Calculated properties

r2SCAN+rVV10 gives indium-doped ZrO2, antipolar orthorhombic phase (Pbca), 6.25% of cation sites doped, 1.56% of oxygen sites vacant as compensation (epitaxially strained to the (111) plane of the polar phase at -2% biaxial strain, in its own lowest-energy orientation, single Zr30In2O63 SQS) (remark: not checked against measurements) a ΔE vs. polar Pca21 film of -15.0 meV per formula unit.
r2SCAN predicts that an O atom (bonded to 2 Ga and 1 Zn at 1.81 to 1.89 Å) in amorphous ternary oxide containing gallium and zinc in a mole ratio of 1 to 2 (non-defective cell, melt-quench realization 7) (remark: such values missed their lab check; a learned potential made the glass) has an oxygen-17 quadrupolar coupling C_Q of 5.07 MHz and an electric field gradient asymmetry parameter of 0.55.